Calculated properties

- (11-20)-oriented NiCuAl3 surface (P3m1, No. 156), film thickness 4.1 Å: PBEsol avg. NN distance rNN 2.420 Å, z_max − z_min of the slab's atomic positions 2.216 Å, shortest interatomic contact 2.403 Å
- SiO2, (110) film, about 12 Å thick, with S for the outermost O: PBE avg. NN distance rNN 1.650 Å, thickness between the outermost atoms 13.40 Å, separation between a replacement atom and the closest atom in the rest of the thin film 1.941 Å
- (10-10)-oriented Zn6As3BrCl2 surface (P31m, No. 157), film thickness 12.3 Å: PBEsol avg. NN distance rNN 2.359 Å, z_max − z_min of the slab's atomic positions 11.18 Å, shortest interatomic contact 2.305 Å
- (11-20)-oriented CdAs2O6 surface (P-31m, No. 162), film thickness 9.8 Å: PBEsol avg. NN distance rNN 1.840 Å, z_max − z_min of the slab's atomic positions 9.293 Å, shortest interatomic contact 1.680 Å
- (111)-oriented fcc Co surface, film thickness 12.2 Å: PBE avg. NN distance rNN 2.451 Å, z_max − z_min of the slab's atomic positions 10.10 Å, shortest interatomic contact 2.441 Å
- (010)-oriented ordered In0.4Ga0.6P surface (Cm, No. 8), film thickness 6.0 Å: PBE avg. NN distance rNN 2.405 Å, z_max − z_min of the slab's atomic positions 4.620 Å, shortest interatomic contact 2.341 Å
- MoReSe4 (Cm, No. 8), isolated sheet, number of layers: 2: PBE+D3(BJ) avg. NN distance rNN 2.512 Å, thickness between the outermost atoms 9.984 Å, average interlayer spacing 6.409 Å
- (11-20)-oriented wurtzite ZnS surface (P6_3mc, No. 186), film thickness 7.7 Å: r²SCAN avg. NN distance rNN 2.269 Å, z_max − z_min of the slab's atomic positions 5.961 Å, shortest interatomic contact 2.242 Å